{"compound": "rhombohedral KLi2AcCl6", "space_group": "R3", "method": "r²SCAN+rVV10", "hull distance [meV/atom]": 80, "cohesive energy of the solid [eV atom⁻¹]": 4.02, "density ρ [g/cm3]": 3.48, "formation enthalpy with spin-orbit coupling [eV atom⁻¹]": -2.432}